First-principles data

SnMg6O8 (space group Fm-3m) / GGA-PBEsol / volume 10 Å³/atom